NaTlSeS2 (Cc) / DFT-LDA (remark: doubtful: it includes the strain energy of another functional's geometry) / enthalpy of mixing ΔH_mix from the Cm end members NaTlS3 and NaTlSe3: 17.16 meV/atom